First-principles data

Rhenium substituting for titanium in Pb2ZrTiO6 (lead zirconate titanate 50/50) in #160 was studied in DD-RSH-CAM (remark: spin-orbit coupling matters here, and is left out; less sure for a partly filled d or f shell), where its (3+/2+) charge transition level above the VBM equals 1.82 eV and its (3+/2+) charge transition level below the CBM equals 2.60 eV.

Within LC-ωPBE-D3(BJ)/SMD//B3LYP-D4, the aqueous cleavage of the Si-O bond of Si(OH)2F-OSiH3 (a cluster model of SiO2) by HF (2 further explicit waters, etchant at 1 mol/L, associative path) (remark: this method missed its lab check) is found to have a free energy of the pre-reaction complex with respect to the isolated reactants at 25 °C of 19.2 kJ mol⁻¹, a ΔG(separated reactants → TS1) for Si-F formation with 2 H transfers at 25 °C of 50.9 kJ mol⁻¹, a Gibbs free energy of the first intermediate (adduct) relative to the separated reactants at 25 °C of 34.2 kJ mol⁻¹, a Gibbs free energy of the second transition state (H transfer) relative to the separated reactants at 25 °C of 38.2 kJ mol⁻¹, a relative Gibbs energy of the adduct INT2 (25 °C, separated reactants as zero) of 39.9 kJ mol⁻¹ and a free energy of the third transition state (Si-O bond breaking) with respect to the isolated reactants at 25 °C of 45.3 kJ mol⁻¹.

The hydrogen–silicon complex (H_i–Si_La) in hexagonal lanthanum sesquioxide (charge -2, C1 symmetry, local vibrational mode: the 4th highest of 5, mainly a stretch of O-Si) was studied in DFT-r2SCAN (remark: its lab check passed, but had no case like this; the structure may be metastable in r2SCAN), where its ω_harm equals 701 1/cm, its harmonic vibrational frequency with silicon-30 substituted for the defect's silicon-28 atom equals 694 1/cm and its harmonic vibrational frequency with ¹⁸O substituted for ¹⁶O at an O site 1.71 Å from the defect Si atom equals 680 1/cm.

the reaction cyclo[CCCH2CHCHCHCHCH2]* → cyclo[CCCH2CHCHCHCHCH]* + H* on Al/Cu-terminated θ-CuAl2(101) was studied in r2SCAN+rVV10//rev-vdW-DF2 (remark: not checked against measurements), where its ΔEr (each adsorbed species calculated separately) equals -0.33 eV.

the reaction cyclo[C(CH3)(Si)CHCHCHCH]* → (MeCp)* + Si* on Si-terminated ZrSi2(021) (axes c < a < b) was studied in harmonic transition-state theory on RPBE//rev-vdW-DF2, where its decadic logarithm of the forward rate coefficient in s⁻¹ at 200 °C equals 7.8, its decadic logarithm of the forward rate coefficient in s⁻¹ at 300 °C equals 8.6, its decadic logarithm of the forward rate coefficient in s⁻¹ at 400 °C equals 9.1 and its common logarithm of the rate constant of the back reaction in s⁻¹ per site, at 300 °C and unit coverages equals 8.7.

The reaction ZnEt2 → ZnEt* + Et* (dissociative adsorption) on monolayer MoS2, with one top S in 16 missing (1.40 nm² cell) was studied in HSE06-D3(BJ)//r2SCAN+rVV10 (remark: not checked against measurements; a structure isn't fully relaxed), where its ΔE_rxn from the separated reactants to the product equals -0.01 eV.

the aqueous conversion of [Y(C2O4)2(H2O)4]⁻ (dodecahedral, singlet, ligand bound by 4 carboxyl O) to [Y(C2O4)2(H2O)5]⁻ (capped square antiprismatic, singlet, ligand bound by 4 carboxyl O) (balanced by liquid water; ligand, in any protonation state: oxalate) was studied in PBE0-D3(BJ)/SMD//B3LYP-D4 with no outer waters (remark: not checked against measurements), where its standard Gibbs energy change at 25 °C equals 26.0 kJ mol⁻¹.

Within r2SCAN+rVV10, the band of the Si-O stretch of OH bonded to Si (mixed with the motion of the slab's own bonds; bend of OH bonded to Si; 5 modes per cell) at the reacting site before the step O-Hf(C5H5)(OH)2* + H2O → O-Hf(OH)3* + CpH (earlier: HfCp(NMe2)3 binds at O-H and loses NMe2 as HNMe2, then H2O replaces the grafted group's NMe2 with OH, releasing HNMe2 (twice)) on low-cristobalite SiO2(101) (single-silanol coverage: 4.9 nm⁻²) (1.6 nm² cell) (remark: not checked against measurements) is found to have an integrated IR absorption intensity per cell, polarised along the surface normal of 280 km/mol.

The etch step (*Si)3Si(OCH3) + HCl(g) → (*Si)2SiCl(OCH3) + *SiH (HCl breaking the Si-Si back bond) on slab of Si(111) whose top-layer atoms are each capped with one H (1.15 nm² cell) was studied in transition-state theory on r2SCAN+rVV10 (remark: this method missed its lab check on barriers), where its log10 of the reaction rate per free site in s⁻¹ from the gas phase at 1 Torr and 25 °C equals -21.1, its log10 of the reaction rate per free site in s⁻¹ from the gas phase at 1 Torr and 250 °C equals -10.8, its log10 of the reaction rate per free site in s⁻¹ from the gas phase at 1 Torr and 600 °C equals -5.2, its log10 of the rate constant in s⁻¹ for passage from the adsorbed state through the TS at 25 °C equals -16.7, its log10 of the rate constant in s⁻¹ for passage from the adsorbed state through the TS at 250 °C equals -4.2 and its log10 of the rate constant in s⁻¹ for passage from the adsorbed state through the TS at 600 °C equals 2.5.

The tin–arsenic complex (Sn_Ga–As_Ga) in GaAs (gallium monoarsenide) (charge +1, atom: Sn with 4 As at 2.57 to 2.61 Å, part of the defect) was studied in HSE06 ΔSCF on r2SCAN geometries (remark: such values missed their lab check, which had only other elements; one k-point can split like atoms by about 0.3 eV), where its Sn 3d core-level shift with respect to Sn_Ga in the +1 charge state equals -0.21 eV.

Within ωB97X-D3(BJ), the homogeneous gas-phase protolytic reaction between Si(CH3)(NH2)3 and NH3 producing Si(NH2)4 and CH4 is found to have a Si–C bond distance (reacting bond, first reactant) of 1.87 Å, a MBO of the reacting Si–C bond in reactant 1 of 1.12, a Hirshfeld charge of Si in the first reactant of 0.45 e, a length of the reacting H–N bond in the second reactant of 1.01 Å and a H–N Mayer bond order in the second reactant (reacting bond) of 1.00.

a free-standing (100) film of 6 cation layers cut from body-centred tetragonal (P42/mnm) ZnO (indexed on a 5.5 × 5.5 × 3.3 Å cell, 2×1 cell, with 4 H2O taken up on each face per 36 Å² cell) was studied in r2SCAN+rVV10 (remark: not checked against measurements), where its mean nearest-neighbor cation–anion distance in cation layer 1 from the surface (two-face average) equals 1.968 Å, its mean nearest-neighbor cation–anion distance in cation layer 2 from the surface (two-face average) equals 1.968 Å and its mean nearest-neighbor cation–anion distance in cation layer 3 from the surface (two-face average) equals 1.967 Å.

Within PBE0-D3(BJ) on r2SCAN+rVV10 geometries, the reaction Si-O + CH3OH → Si-OCH3 + H-O of one molecule with one Si-O bond in porous carbon-doped oxide (SiCOH) with a methyl-to-silicon ratio of 2:3 (Si27C18O45H54 supercell) (at one 1.61 Å bond picked for a low transition state, with the attacked Si bonded to 4 O, and the leaving O to 2 Si at an angle of 148° to the bond) (remark: the glass is a bond-switching model) is found to have a calculated HOMO–LUMO gap at Γ of the initial molecule-free cell of 7.77 eV, a calculated supercell band gap at Γ with the unreacted molecule nearby of 6.64 eV, a calculated Eg(Γ) at the transition state of 7.60 eV and a calculated Γ-point electronic gap of the cell in the reaction's final state of 7.69 eV.

An In atom (bonded to 5 O at 2.08 to 2.19 Å) in non-crystalline In-Zn oxide of metal composition In:Zn = 5:1 (defect-free, quenched sample 5) was studied in DFT-r2SCAN (remark: such values missed their lab check, which had only other elements; a learned potential made the glass), where its ¹¹⁵In nuclear quadrupole coupling constant (C_Q) equals 174 MHz and its EFG asymmetry parameter η equals 0.72.

the gas-phase ligand exchange YCp3 + AlH3 → YHCp2 + AlH2Cp was studied in PBE0-D3(BJ)//ωB97X-D3(BJ) (remark: not checked against measurements), where its heat of reaction ΔH at 298 K equals 90.2 kJ mol⁻¹.

Within PBEsol on HSE06 geometries, tungsten substituting for hafnium in ordered Hf0.5Zr0.5O2 in #7 (polar orthorhombic phase, Hf and Zr in alternate (001) planes, charge +1, spin 1/2, about C1 symmetry, nucleus: W with 7 O at 1.93 to 2.21 Å, part of the defect and with the most spin) (remark: transition-metal guests' couplings missed their lab check; the orbital term is left out, and may be large; the isotropic part lacks core polarization) is found to have a ¹⁸³W anisotropic HFCC (A∥ − A_iso)/2 of -31.4 MHz.